Simulation summary

r2SCAN+rVV10 with HSE06 band edges predicts that the MgSe(100) [Fm3̄m]/Ga₂AsP(001) [P4̄m2] [zincblende (100)] heterointerface has a valence band offset of MgSe with respect to Ga₂AsP of -1.16 eV and a conduction band offset of MgSe with respect to Ga₂AsP of -0.379 eV.
r2SCAN+rVV10 gives Ti(101̄0) [P6₃/mmc]/TlBr(110) [Pm3̄m] (remark: this method failed a lab check: work of separation) an ideal work of separation of 1.83 J m-2.
r2SCAN+rVV10 predicts that NiSb(0001) [P6₃/mmc]/CdBr₂(0001) [P6₃mc] [4H polytype] (remark: this method failed a lab check: work of separation) has an ideal work of separation of 0.917 J m-2.
r²SCAN gives a-Al₂O₃ with a LaTa overlayer (remark: a learned potential made the glass) a work function of the separated electrode of 2.72 eV and a W_sep (unrelaxed) of 2.72 J m-2.
r2SCAN+rVV10 gives Cd(0001) [P6₃/mmc]/Be₂C(111) [Fm3̄m], coincidence cell 2 a minimum interfacial distance of 2.77 angstrom and an interface dipole barrier of 0.742 eV.
r2SCAN+rVV10 gives TiO(201̄) [C2/m]/SrS(100) [Fm3̄m] (remark: this method failed a lab check: work of separation) an ideal work of separation of 0.821 J m-2.
r²SCAN predicts that MnB (I41/amd) has a largest atomic magnetic moment of 2.25 μ_B, a μ_0M_s of 1.52 T, a magnitude of the spin polarisation of the Fermi-level density of states of 6 % and a min(E_non-FM) − EFM of 11 meV per magnetic atom. In the lab, MnB (Pnma) shows a saturation moment per atom of 0.96 μB (0 K).
r2SCAN+rVV10 predicts that Al(100) [Fm3̄m]/CuScO₂(112̄0) [P6₃/mmc] (remark: this method failed a lab check: work of separation) has an ideal work of separation of 1.44 J m-2.
r2SCAN+rVV10 with HSE06 band edges predicts that I4/mmm CaO2(001) on P42/mnm MgH2(100) has a valence band offset of CaO₂ with respect to MgH₂ of -0.260 eV and a conduction band offset of CaO₂ with respect to MgH₂ of -0.0298 eV.
r2SCAN+rVV10 gives BaO(100) [Fm3̄m]/SiS₂(110) [Ibam], coincidence cell 2 an ideal work of separation of 0.227 J m-2, a minimum interfacial distance of 3.42 angstrom and an interface dipole barrier of -0.286 eV.
r2SCAN+rVV10 gives LaBi(100) [Fm3̄m]/Li₃Sb(100) [Fm3̄m], coincidence cell 3 (remark: this method failed a lab check: work of separation) an ideal work of separation of 0.719 J m-2.
r²SCAN predicts that Mn₂FeB₂ (I4̄m2) has an E_f of -0.34 eV per atom.